{"formula": "wurtzite AlN with Sr on 4.17% of the cation sites and Hf on 4.17% of the cation sites", "case": "stress-free, one quasi-random Al44Sr2Hf2N48 cell", "xc": "DFT-r2SCAN", "remark": "not checked against measurements", "lattice constant a [Å]": 3.165, "lattice constant c [Å]": 5.031}
{"formula": "gas-phase dissociation MgCpH⁺ → MgH + Cp⁺", "xc": "ωB97M-V//ωB97X-D3(BJ)", "remark": "not checked against measurements", "dissociation energy at 0 K [eV]": 3.52}
{"formula": "single Cr atom on freestanding 1H-MoS₂ monolayer with two adjacent S vacancies in the top S layer", "xc": "HSE06+rVV10 on r²SCAN+rVV10 geometries", "remark": "the same calculation in r2SCAN+rVV10 missed its lab check", "binding energy (at its deepest site, against the free atom, positive if bound) [eV]": 2.95, "energy relative to the free atom (at the transition state for passing through) [eV]": 0.73, "energy relative to an adatom on the pristine sheet (at its deepest site) [eV]": -1.74, "energy relative to an adatom on the pristine sheet (at the transition state for passing through) [eV]": 1.95}
{"formula": "hydrogenated amorphous silicon carbonitride (SiCN:H) with 39% H (modelled as Si36N22C28H54)", "case": "reaction Si-C + CH3OH → Si-OCH3 + H-C of one molecule with one Si-C bond, at one 1.9 Å bond picked as typical, with the attacked Si bonded to 1 N and 3 C, and the leaving C to 1 H and 3 Si at angles of 104°, 110° and 121° to the bond", "xc": "r²SCAN on r²SCAN+rVV10 geometries", "remark": "barely checked against measurements; the glass is a bond-switching model; probably about 0.2 eV too low, to judge by coupled cluster on molecules", "transition-state energy (relative to the free gas and the empty glass) [eV]": 3.03, "activation barrier (from the molecule's lowest state beside the bond) [eV]": 3.24}
{"formula": "amorphous oxide with a metal composition of In:Ga:Zn = 3:2:1", "case": "O atom (neighbours Zn at 2.06 Å (which has 5 O), In at 2.15 Å (5 O), In at 2.16 Å (6 O), In at 2.24 Å (6 O); 2.68 Å from the defect) at interstitial H (charge -1; as H on metal; nearest metals In at 1.9 Å, In at 1.9 Å, Zn at 2.7 Å, In at 3.2 Å and In at 3.3 Å)", "xc": "HSE06 ΔSCF on r²SCAN geometries", "remark": "not checked against measurements; a learned potential made the glass; usually not the lowest form at this charge; without the cell's charged background, about 0.2 eV higher per unit of positive charge", "core-level O 1s binding-energy shift (relative to its element's mean in the defect-free film) [eV]": -0.88}
{"formula": "gaseous LaCl2(NEtMe)", "case": "name: dichloro(ethylmethylamido)lanthanum", "xc": "ωB97M-V//ωB97X-D3(BJ)", "N 2p share of the orbital emptied by vertical ionization [%]": 67, "H 1s share of the orbital emptied by vertical ionization [%]": 17, "La 5d share of the orbital emptied by vertical ionization [%]": 9, "root-mean-square radius of the orbital emptied by vertical ionization [Å]": 1.6}
{"formula": "4H-SiC", "sg": "P6₃mc", "case": "pair made of a B atom occupying a C lattice site and a P atom occupying a C lattice site, lowest-energy configuration for each charge state", "xc": "DFT-HSE06", "remark": "its two charges lie on unlike sites or axes; not checked against measurements", "transition level above the valence band top at a hydrostatic volume change of -1.5% (+1/0) [eV]": 0.530, "transition level above the valence band top at a hydrostatic volume change of +1.5% (+1/0) [eV]": 0.495, "transition level above the valence band top at -2% biaxial strain in the (001) plane (+1/0) [eV]": 0.607, "transition level above the valence band top at +2% biaxial strain in the (001) plane (+1/0) [eV]": 0.282, "transition level above the valence band top at -1% strain under uniaxial stress along [100] in the most favourable orientation (+1/0) [eV]": 0.555, "transition level above the valence band top at +1% strain under uniaxial stress along [100] in the most favourable orientation (+1/0) [eV]": 0.487}
{"formula": "Ir(111): B2* → 2 B*", "xc": "RPBE//rev-vdW-DF2", "remark": "not checked against measurements", "reaction energy (each species adsorbed separately) [eV]": -0.06}
{"formula": "pristine Ru(10-10)", "case": "reaction BuSH → C4H9S* + H* (by C-H scission; BuSH = butanethiol), 10 Pa gas pressure, 0.92 nm² cell", "xc": "transition-state theory on rev-vdW-DF2//r²SCAN+rVV10", "remark": "this method missed its lab check on sticking probabilities; its electronic state is in doubt; r2SCAN+rVV10's magnetism here may be an artefact; with estimated vibrations", "log10 of the rate constant of the reaction from the adsorbed state in s⁻¹ (250 °C)": 7.5}
{"formula": "HfZrO₄", "sg": "Pc", "case": "pair made of the H interstitial and the O self-interstitial, ordered phase of the alloy, minimum-energy defect configuration at each q", "xc": "DD-r²SCAN", "remark": "not checked against measurements", "lowest principal value of the elastic dipole (positive if it expands the crystal) (charge -1, Fermi level at the valence band top) [eV]": 7.3, "middle principal value of the elastic dipole (positive if it expands the crystal) (charge -1, Fermi level at the valence band top) [eV]": 12.9, "highest principal value of the elastic dipole (positive if it expands the crystal) (charge -1, Fermi level at the valence band top) [eV]": 19.3}
{"formula": "a-SiOCN containing 11 at.% H (Si₄₀O₄₀N₁₈C₁₀H₁₄ cell)", "case": "reaction Si-C + H2O → Si-OH + H-C of one molecule with one Si-C bond, local environment of one typical 1.88 Å bond: 2 O, 1 N and 1 C around the attacked Si, 2 H and 2 Si around the departing C, with angles of 106°, 106° and 129° to the bond at the latter", "xc": "transition-state theory on r²SCAN+rVV10", "remark": "not checked against measurements; the glass is a bond-switching model; no tunnelling or back reaction", "log10 of the prefactor in s⁻¹ (including the zero-point term, 900 °C)": 12.0}
{"formula": "adsorbed cyclo[C(CCH₂)CCHCHCH] on the Ru/Si-terminated CsCl-type RuSi(110) surface", "xc": "optB88-vdW//rev-vdW-DF2", "remark": "the same calculation in rev-vdW-DF2 missed its lab check", "formation energy (against CH4(g) and H2(g)) [eV]": 7.78}
{"formula": "interstitial O in non-crystalline Ga-Zn oxide of metal ratio Ga:Zn = 1:2", "case": "site relaxing to a peroxide at q = 0, d(O–Ga) = 1.89 Å and d(O–Zn) = 2.03 Å on the first O, d(O–Zn) = 2.05, 2.23, 2.24 Å on the second", "xc": "DFT-HSE06", "remark": "a learned potential made the glass; not checked against measurements, and a related check on crystals missed; a single hole may be bound too weakly; one site in one model", "effective correlation energy U [eV]": -0.27}
{"formula": "reaction MoCl₂(CO)⁺(g) → MoCl₂(g) + CO⁺(g)", "xc": "ωB97M-V//ωB97X-D3(BJ)", "remark": "not checked against measurements", "dissociation energy at 0 K [eV]": 7.02}
{"formula": "gas-phase dissociation AlHMe2⁺ → AlHMe⁺ + CH3", "xc": "ωB97M-V//ωB97X-D3(BJ)", "remark": "not checked against measurements", "dissociation energy at 0 K [eV]": 0.87}
{"formula": "β-Ga₂O₃", "sg": "C2/m", "case": "pair made of a Be atom occupying a Ga lattice site and the H interstitial, charge 0, at a 4-fold site of Ga, Cs symmetry, atom: the defect's H, with 1 O as neighbours", "xc": "DFT-r2SCAN", "single-atom (Einstein) wavenumber (stiffest axis, with all other atoms held) [cm-1]": 3566, "single-atom (Einstein) wavenumber (middle axis, with all other atoms held) [cm-1]": 900, "single-atom (Einstein) wavenumber (softest axis, with all other atoms held) [cm-1]": 607}